First-principles data

[r²SCAN] monoclinic V2Ni6Ir (C2/m): interband ε2 (0.5 eV) = 90, interband ε2 (0.75 eV) = 73, interband ε2 (1 eV) = 55, interband ε2 (1.25 eV) = 54, interband ε2 (1.5 eV) = 58, interband ε2 (2 eV) = 44
[r²SCAN] V2Fe5SiB2 (P4/mbm): mean Bader basin volume (V) = 9.1 Å³, mean Bader basin volume (Fe) = 10.7 Å³, mean Bader basin volume (Si) = 10.5 Å³, mean Bader basin volume (B) = 7.4 Å³
[r²SCAN] Y3Rh2Ir (P4/mmm): electrons per atom (filled shells, Y 4d) = 2.0, band centre from the Fermi level (filled shells, Y 4d) = -2.65 eV, electrons per atom (filled shells, Rh 4d) = 8.4, band centre from the Fermi level (filled shells, Rh 4d) = -2.42 eV, electrons per atom (filled shells, Ir 5d) = 8.1, band centre from the Fermi level (filled shells, Ir 5d) = -2.63 eV
[r²SCAN] tetragonal Sc2MgGa2 (P4/mbm): states at the Fermi level = 0.63 per eV per atom